At the vdW-DF2 level, Ca<sub>4</sub>N<sub>2</sub>Se in Cmcm shows a computed band gap E<sub>g</sub> of 0.93 eV.